Simulation summary

| Crystal | Case | Theory | Remark | Thermochemical threshold at 0 K [eV] |
|---|---|---|---|---|
| the gas-phase dissociative ionization e⁻ + SnMe3(Me-amd) → SnMe2(Me-amd) + CH3⁺ + 2 e⁻ | Me-amd: N,N'-dimethylacetamidinato | PBE0-D3(BJ)//ωB97X-D3(BJ) | not checked against measurements | 12.77 |
| the gas-phase dissociative ionization e⁻ + GeMeF → GeMe + F⁺ + 2 e⁻ | - | PBE0-D3(BJ)//ωB97X-D3(BJ) | not checked against measurements | 22.74 |
| capture of a free electron by vapor-phase BCl(NH2)2 with dissociation to BCl(NH2)⁻ + NH2 | - | B2GP-PLYP-D3(BJ)//ωB97X-D3(BJ) | not checked against measurements | 4.87 |
| gas-phase ion-pair formation e⁻ + HfCp2Cl2 → HfCpCl2⁺ + Cp⁻ + e⁻ | - | B2GP-PLYP-D3(BJ)//ωB97X-D3(BJ) | not checked against measurements | 9.06 |
| gas-phase ion-pair formation e⁻ + SiF2(OEt) → SiF(OEt)⁺ + F⁻ + e⁻ | - | CCSD(T)//ωB97X-D3(BJ) | not checked against measurements | 10.54 |
| the gas-phase dissociative ionization e⁻ + TiF4(NMe3) → TiF3(NMe3) + F⁺ + 2 e⁻ | - | r2SCAN-D4//ωB97X-D3(BJ) | not checked against measurements | 23.38 |
| gas-phase ion-pair formation e⁻ + SiH3(dmp) → SiH2(dmp)⁺ + H⁻ + e⁻ | dmp: 3-dimethylaminopropyl | B2GP-PLYP-D3(BJ)//ωB97X-D3(BJ) | not checked against measurements | 7.34 |
| gas-phase dissociative ionization e⁻ + SiHMe(OEt)2 → SiH(OEt)2⁺ + CH3 + 2 e⁻ | - | PBE0-D3(BJ)//ωB97X-D3(BJ) | not checked against measurements | 10.13 |
| gas-phase dissociative ionization e⁻ + C6H5Cl → Ph⁺ + Cl + 2 e⁻ | parent molecule: chlorobenzene | r2SCAN-D4//ωB97X-D3(BJ) | - | 12.26 |
| the gas-phase ion-pair formation e⁻ + ZrCl2(NH2) → ZrCl(NH2)⁺ + Cl⁻ + e⁻ | - | CCSD(T)//ωB97X-D3(BJ) | not checked against measurements | 8.51 |
| the gas-phase dissociative ionization e⁻ + P(NH2)3 → P(NH2)2 + NH2⁺ + 2 e⁻ | - | ωB97M-V//ωB97X-D3(BJ) | not checked against measurements | 14.65 |
| electron-impact ion-pair formation from gas-phase InFI giving InF⁺ and I⁻ | - | r2SCAN-D4//ωB97X-D3(BJ) | not checked against measurements | 7.82 |